Compound; Symmetry; Method; Result
Mg2Ga2Al; Fdd2; r2SCAN meta-GGA; "ρ_calc 3.76 g/cm^3; cohesive energy 2.61 eV per atom; D(EF) 0.273 per eV per atom"
LiSr2Mg3; P6_3/mmc; DFT (PBE); calculated Eg 0.0 eV